First-principles data

A neutral Y vacancy in YRu4Sn6 (space group I-42m) was studied in r2SCAN with the RPA's correction, where its RPA-corrected yttrium vacancy formation energy equals 4.58 eV.